DFT results

BLYP predicts that rhombohedral Zr2AlN (R-3m) has an enthalpy of formation of -1.0 eV/atom. DFT-PBEsol gives trigonal BaSr3Al8 (P3m1) an enthalpy of formation of -0.2 eV/atom. PET-OMAD-S (machine-learned potential) gives rhombohedral HgZn5S4Te2 (R3) an enthalpy of formation of -0.6 eV/atom. SevenNet-l3i5 (machine-learned potential) predicts that cubic W3Rh (Pm-3m) has an enthalpy of formation of 0.1 eV/atom.